Relaxed structures from a DFT study of IrF6 adsorbed on Si-terminated IrSi(011) (axes b < a < c) precovered with 3.8 N(CH3)2 per nm²

They can include metastable forms and reference structures, such as a clean host or a free molecule. Learned potentials proposed many of the starting structures, and made any amorphous part.

A slab (C12F6H36Ir49N6Si48, net moment 0.6 μB), relaxed in rev-vdW-DF2 with the first 48 atoms held:
157
Lattice="13.176 0 0 -5.5698 11.9409 0 0 0 25" pbc="T T F"
Si 6.923 2.416 6
Si -0.296 2.818 6
Si 2.237 5.401 6
Si 8.194 5.803 6
Si -2.449 8.386 6
Si 3.507 8.788 6
Si 6.04 11.371 6
Si -1.179 11.774 6
Ir 0.398 0.6 6.788
Ir 4.62 2.107 6.788
Ir 8.888 3.585 6.788
Ir -0.066 5.092 6.788
Ir 4.201 6.571 6.788
Ir 8.423 8.078 6.788
Ir -0.485 9.556 6.788
Ir 3.737 11.063 6.788
Ir 6.696 0.194 7.05
Ir 10.963 1.672 7.05
Ir 2.009 3.179 7.05
Ir 6.277 4.657 7.05
Ir -2.677 6.164 7.05
Ir 1.59 7.643 7.05
Ir 5.812 9.15 7.05
Ir -3.096 10.628 7.05
Si 2.703 0.961 7.837
Si 8.66 1.364 7.837
Si 11.193 3.947 7.837
Si 3.973 4.349 7.837
Si 6.506 6.932 7.837
Si -0.713 7.334 7.837
Si 1.82 9.917 7.837
Si 7.777 10.319 7.837
Si 12.434 0.724 8.916
Si 5.215 1.126 8.916
Si 7.747 3.709 8.916
Si 0.528 4.111 8.916
Si 3.061 6.694 8.916
Si 9.018 7.096 8.916
Si -1.625 9.68 8.916
Si 4.331 10.082 8.916
Ir 10.131 0.415 9.704
Ir 1.222 1.894 9.704
Ir 5.444 3.401 9.704
Ir 9.712 4.879 9.704
Ir 0.758 6.386 9.704
Ir 5.025 7.864 9.704
Ir -3.929 9.371 9.704
Ir 0.339 10.849 9.704
Ir 7.513 1.506 9.893
Ir -1.375 2.954 9.883
Ir 2.827 4.486 9.879
Ir 7.112 5.951 9.885
Ir -1.859 7.473 9.882
Ir 2.435 8.938 9.892
Ir 6.629 10.464 9.886
Ir -2.257 11.919 9.887
Si 3.505 2.268 10.71
Si 9.511 2.634 10.713
Si -1.157 5.233 10.71
Si 4.809 5.633 10.713
Si 7.289 8.254 10.7
Si 0.142 8.616 10.709
Si 2.615 11.231 10.717
Si -4.559 11.602 10.72
Si 0.132 2.094 11.935
Si 6.072 2.483 11.938
Si 8.582 5.066 11.893
Si 1.403 5.482 11.907
Si 3.937 8.07 11.937
Si -3.305 8.477 11.903
Si -0.744 11.059 11.929
Si 5.199 11.462 11.929
Ir -2.554 6.238 12.444
Ir 6.843 0.261 12.529
Ir 10.975 1.856 12.515
Ir 2.168 3.248 12.483
Ir 6.255 4.809 12.493
Ir 1.577 7.829 12.525
Ir 5.97 9.229 12.524
Ir -3.098 10.806 12.496
Ir 4.152 1.3 12.728
Ir 8.357 2.829 12.738
Ir 3.651 5.831 12.723
Ir 7.957 7.258 12.681
Ir -1.042 8.829 12.706
Ir 3.292 10.282 12.728
Ir 7.472 11.795 12.745
Ir -0.522 4.324 12.766
Si 10.32 4.036 13.502
Si -0.359 6.636 13.477
Si 9.045 0.612 13.633
Si 4.345 3.614 13.619
Si 5.674 6.961 13.606
Si 8.187 9.54 13.602
Si 0.987 9.972 13.644
Si 1.84 0.999 13.656
F 0.021 3.783 15.017
H -3.129 7.856 14.987
F 10.311 4.294 15.193
F -0.433 6.584 15.182
N 9.387 0.618 15.331
H 6.31 2.515 15.28
N 4.49 3.556 15.344
N 5.553 7.112 15.329
H 3.817 8.298 15.258
N 8.581 9.351 15.282
H 4.829 10.716 15.295
H 6.326 0.188 15.436
H 3.918 0.591 15.358
N 1.859 1.029 15.388
N 1.008 10.043 15.378
H 8.588 2.543 15.628
H 2.611 4.48 15.643
H -0.169 1.511 15.736
H 7.301 5.976 15.656
H 1.406 7.99 15.674
C -3.53 8.492 15.788
H 7.274 10.893 15.849
C 5.662 3.022 16.01
C 4.5 7.854 15.997
C 4.452 11.452 16.02
C 3.077 0.636 16.069
C 0.783 11.268 16.119
C 9.03 1.722 16.21
C 3.507 4.188 16.21
C 6.563 6.567 16.219
C 1.103 8.876 16.244
H -2.7 9.097 16.201
C 0.782 1.434 16.279
Ir -1.067 4.864 16.29
C 7.893 10.108 16.305
H 6.257 3.811 16.502
H -2.596 11.576 16.533
H 9.286 7.83 16.592
H 4.924 8.668 16.613
H 5.294 11.825 16.631
H 9.915 2.108 16.743
H 0.988 2.418 16.729
H 3.919 5.087 16.7
H 3.909 7.201 16.665
H 0.145 8.658 16.749
H 3.746 10.94 16.702
H -0.173 11.22 16.674
H 5.372 2.29 16.787
H 7.1 7.368 16.755
H 3.331 1.354 16.867
H 7.236 9.46 16.917
H 1.585 11.425 16.863
H 8.283 1.394 16.959
H 3.186 3.498 17.01
H 6.099 5.918 16.983
H 1.862 9.059 17.026
H -4.561 10.579 16.992
H 0.668 0.709 17.101
F -1.51 3.309 17.314
F 0.53 5.263 17.264
F -2.164 5.989 17.406

A slab (C12F6H36Ir49N6Si48, net moment 0.7 μB), relaxed in rev-vdW-DF2 with the first 48 atoms held:
157
Lattice="13.176 0 0 -5.5698 11.9409 0 0 0 25" pbc="T T F"
Si 6.923 2.416 6
Si -0.296 2.818 6
Si 2.237 5.401 6
Si 8.194 5.803 6
Si -2.449 8.386 6
Si 3.507 8.788 6
Si 6.04 11.371 6
Si -1.179 11.774 6
Ir 0.398 0.6 6.788
Ir 4.62 2.107 6.788
Ir 8.888 3.585 6.788
Ir -0.066 5.092 6.788
Ir 4.201 6.571 6.788
Ir 8.423 8.078 6.788
Ir -0.485 9.556 6.788
Ir 3.737 11.063 6.788
Ir 6.696 0.194 7.05
Ir 10.963 1.672 7.05
Ir 2.009 3.179 7.05
Ir 6.277 4.657 7.05
Ir -2.677 6.164 7.05
Ir 1.59 7.643 7.05
Ir 5.812 9.15 7.05
Ir -3.096 10.628 7.05
Si 2.703 0.961 7.837
Si 8.66 1.364 7.837
Si 11.193 3.947 7.837
Si 3.973 4.349 7.837
Si 6.506 6.932 7.837
Si -0.713 7.334 7.837
Si 1.82 9.917 7.837
Si 7.777 10.319 7.837
Si 12.434 0.724 8.916
Si 5.215 1.126 8.916
Si 7.747 3.709 8.916
Si 0.528 4.111 8.916
Si 3.061 6.694 8.916
Si 9.018 7.096 8.916
Si -1.625 9.68 8.916
Si 4.331 10.082 8.916
Ir 10.131 0.415 9.704
Ir 1.222 1.894 9.704
Ir 5.444 3.401 9.704
Ir 9.712 4.879 9.704
Ir 0.758 6.386 9.704
Ir 5.025 7.864 9.704
Ir -3.929 9.371 9.704
Ir 0.339 10.849 9.704
Ir 7.512 1.505 9.889
Ir -1.368 2.969 9.889
Ir 2.828 4.483 9.885
Ir 7.116 5.951 9.885
Ir -1.858 7.482 9.894
Ir 2.436 8.94 9.896
Ir 6.625 10.455 9.889
Ir -2.25 11.923 9.877
Si 3.51 2.261 10.718
Si 9.505 2.639 10.699
Si -1.19 5.269 10.694
Si 4.817 5.63 10.715
Si 7.301 8.243 10.727
Si 0.153 8.613 10.727
Si 2.613 11.23 10.718
Si -4.54 11.593 10.69
Si 0.143 2.072 11.911
Si 6.072 2.488 11.939
Si 8.609 5.083 11.909
Si 1.434 5.49 11.904
Si 3.95 8.069 11.941
Si -3.282 8.476 11.923
Si -0.742 11.042 11.939
Si 5.189 11.43 11.929
Ir 6.836 0.264 12.515
Ir 10.972 1.822 12.466
Ir 2.164 3.258 12.491
Ir 6.279 4.818 12.494
Ir -2.512 6.229 12.504
Ir 5.983 9.218 12.547
Ir -3.088 10.807 12.487
Ir 1.598 7.817 12.553
Ir 4.152 1.304 12.748
Ir 8.363 2.83 12.728
Ir -0.492 4.291 12.68
Ir 3.678 5.83 12.734
Ir 7.988 7.278 12.718
Ir -1.022 8.8 12.726
Ir 3.283 10.273 12.734
Ir 7.467 11.778 12.682
Si 10.387 3.957 13.468
Si -0.295 6.573 13.513
Si 9.026 0.613 13.64
Si 1.828 0.991 13.612
Si 4.352 3.604 13.621
Si 5.691 6.959 13.629
Si 8.215 9.589 13.614
Si 0.987 9.973 13.643
H -0.487 1.849 15.058
F 10.524 4.003 15.171
F -0.351 6.429 15.214
F 9.875 6.652 15.222
H -2.649 9.024 15.209
N 1.537 1.288 15.297
N 4.522 3.643 15.345
N 8.496 9.595 15.323
H 5.84 0.124 15.353
N 9.231 0.606 15.36
H 6.143 2.312 15.364
N 5.65 7.064 15.359
H 3.896 8.221 15.392
N 0.886 10.06 15.371
H 4.34 10.564 15.39
H 3.127 5.217 15.511
H 8.587 2.598 15.635
H 7.321 5.789 15.585
H 1.483 8.063 15.68
H 6.529 10.195 15.711
H 3.505 0.772 15.824
C 0.308 1.877 15.818
C -3.372 9.419 15.936
H 0.458 2.925 16.134
C 5.573 2.944 16.06
C 4.661 7.838 16.084
C 0.413 11.24 16.065
C 4.099 11.376 16.091
C 8.949 1.743 16.222
C 3.721 4.546 16.153
C 6.758 6.545 16.153
C 1.092 8.916 16.25
C 7.492 10.109 16.231
C 2.579 1.136 16.291
H -2.988 10.38 16.322
Ir -2.049 5.67 16.364
H 7.478 7.333 16.432
H 6.275 3.656 16.531
H 5.12 8.694 16.609
H -0.549 11.032 16.573
H 7.768 11.11 16.61
H -0.043 1.316 16.704
H 0.157 8.607 16.747
H 4.995 11.613 16.695
H 2.79 2.09 16.799
H 9.846 2.061 16.781
H 3.017 4.004 16.81
H 4.369 5.161 16.797
H 4.152 7.222 16.848
H -3.43 8.704 16.773
H 3.315 11.017 16.785
H 1.133 11.563 16.841
H 5.16 2.3 16.86
H 8.166 1.479 16.957
H 1.83 9.175 17.033
H 2.272 0.413 17.07
H 6.382 6.08 17.081
H 7.374 9.442 17.105
F -0.783 4.595 17.345
F 9.65 5.075 17.419
F -1.639 7.187 17.448

A slab (C12H36Ir48N6Si48), relaxed in rev-vdW-DF2 with the first 48 atoms held:
150
Lattice="13.176 0 0 -5.5698 11.9409 0 0 0 25" pbc="T T F"
Si 6.923 2.416 6
Si -0.296 2.818 6
Si 2.237 5.401 6
Si 8.194 5.803 6
Si -2.449 8.386 6
Si 3.507 8.788 6
Si 6.04 11.371 6
Si -1.179 11.774 6
Ir 0.398 0.6 6.788
Ir 4.62 2.107 6.788
Ir 8.888 3.585 6.788
Ir -0.066 5.092 6.788
Ir 4.201 6.571 6.788
Ir 8.423 8.078 6.788
Ir -0.485 9.556 6.788
Ir 3.737 11.063 6.788
Ir 6.696 0.194 7.05
Ir 10.963 1.672 7.05
Ir 2.009 3.179 7.05
Ir 6.277 4.657 7.05
Ir -2.677 6.164 7.05
Ir 1.59 7.643 7.05
Ir 5.812 9.15 7.05
Ir -3.096 10.628 7.05
Si 2.703 0.961 7.837
Si 8.66 1.364 7.837
Si 11.193 3.947 7.837
Si 3.973 4.349 7.837
Si 6.506 6.932 7.837
Si -0.713 7.334 7.837
Si 1.82 9.917 7.837
Si 7.777 10.319 7.837
Si 12.434 0.724 8.916
Si 5.215 1.126 8.916
Si 7.747 3.709 8.916
Si 0.528 4.111 8.916
Si 3.061 6.694 8.916
Si 9.018 7.096 8.916
Si -1.625 9.68 8.916
Si 4.331 10.082 8.916
Ir 10.131 0.415 9.704
Ir 1.222 1.894 9.704
Ir 5.444 3.401 9.704
Ir 9.712 4.879 9.704
Ir 0.758 6.386 9.704
Ir 5.025 7.864 9.704
Ir -3.929 9.371 9.704
Ir 0.339 10.849 9.704
Ir 7.511 1.504 9.894
Ir -1.366 2.979 9.892
Ir 2.826 4.48 9.883
Ir 7.114 5.951 9.881
Ir -1.855 7.474 9.909
Ir 2.434 8.938 9.901
Ir 6.625 10.453 9.885
Ir -2.257 11.919 9.88
Si 3.506 2.263 10.715
Si 9.507 2.642 10.69
Si -1.178 5.253 10.73
Si 4.817 5.628 10.71
Si 7.302 8.24 10.72
Si 0.14 8.624 10.718
Si 2.613 11.231 10.712
Si -4.554 11.598 10.7
Si 0.148 2.095 11.932
Si 6.07 2.482 11.931
Si 8.577 5.09 11.876
Si 1.438 5.459 11.874
Si 3.943 8.056 11.934
Si -3.295 8.46 11.931
Si -0.75 11.041 11.922
Si 5.199 11.434 11.921
Ir 6.838 0.252 12.522
Ir 10.986 1.828 12.472
Ir 2.176 3.244 12.516
Ir 6.265 4.81 12.492
Ir 1.594 7.814 12.536
Ir 5.968 9.213 12.521
Ir -3.1 10.799 12.487
Ir -2.554 6.218 12.566
Ir 4.162 1.29 12.726
Ir 8.349 2.807 12.725
Ir 3.669 5.818 12.725
Ir 7.963 7.27 12.73
Ir -1.028 8.82 12.732
Ir 3.285 10.269 12.722
Ir 7.464 11.781 12.707
Ir -0.491 4.31 12.789
Si 10.328 3.977 13.363
Si -0.284 6.604 13.377
Si 9.044 0.603 13.613
Si 1.848 0.988 13.603
Si 4.363 3.594 13.618
Si 5.665 6.951 13.62
Si 8.177 9.568 13.607
Si 0.983 9.984 13.632
H 6.37 2.445 15.217
H -3.155 8.081 15.179
N 9.37 0.61 15.322
N 1.702 1.121 15.332
H -0.157 2.101 15.283
N 4.575 3.526 15.345
N 5.518 7.104 15.349
H 3.677 8.122 15.257
N 8.48 9.509 15.32
H 4.571 10.599 15.306
H 6.328 0.2 15.407
N 0.923 10.05 15.374
H 8.885 2.641 15.587
H 2.855 4.685 15.7
H 7.411 6.242 15.671
H 1.043 7.965 15.651
H 7.123 11.069 15.67
H -2.159 11.898 15.652
C -3.609 8.757 15.919
C 0.678 1.92 15.978
C 5.788 3.016 15.955
C 4.427 7.806 15.997
C 4.283 11.38 16.025
C 0.711 11.288 16.098
C 2.811 0.72 16.174
C 9.225 1.773 16.172
C 3.723 4.279 16.244
C 6.609 6.747 16.233
C 0.832 8.878 16.225
C 7.745 10.358 16.233
H 1.059 2.903 16.316
H 6.431 3.832 16.337
H -2.818 9.434 16.301
H 3.48 1.562 16.423
H 4.795 8.703 16.529
H -0.28 11.291 16.594
H 5.166 11.641 16.637
H 10.186 2.033 16.659
H 4.269 5.122 16.702
H 3.921 7.165 16.745
H 7.04 7.64 16.721
H -0.172 8.783 16.684
H 3.517 10.96 16.707
H 5.552 2.346 16.806
H 9.21 8.143 16.767
H 0.28 1.389 16.865
H 7.081 9.767 16.896
H -4.747 10.936 16.878
H 1.472 11.423 16.89
H 8.48 1.59 16.972
H 6.264 6.066 17.035
H 1.572 8.945 17.047
H 2.442 0.283 17.121
H 3.348 3.638 17.066
